Calculated properties

ordered WSe₀.₅Te₁.₅, As(Te) defect (site 1 of 3) in a sheet, on 1 of 18 sublattice sites by r2SCAN+rVV10 (remark: doubtful) => electron work function 4.86 eV